DFT results

- CsPbTl (No. 8): PBEsol, from the Fermi surface average plasma frequency ωp 2.93 eV
- Mg3Ru2 (No. 213): r2SCAN, from the Fermi surface average plasma frequency ωp 2.13 eV
- Hf2Sn (No. 194): r2SCAN, from the Fermi surface average plasma frequency ωp 2.55 eV
- AsF6Hg3 (No. 162): r2SCAN+rVV10, from the Fermi surface average plasma frequency ωp 5.86 eV